Computed values

cesium rubidium magnesium bromide CsRb₂MgBr₅ (space group Immm, orthorhombic), (100)-oriented surface, 5.2 Å film by HISS -> ionization energy 6.6 eV